With HSE06 with spin-orbit coupling, we obtain for InSn3Sb (space group C2/m) an E_inv (HSE06, negative for inverted bands) of -0.41 eV.